CuCd₄Zn₃Sn₈Sb₁₆ [I-4]
functional: r2SCAN+rVV10
net magnetic moment μ: 0.00 μ_B/atom

Ga₂AlAs₃ [I-4m2]
functional: r2SCAN+rVV10
formation energy: -0.49 eV per atom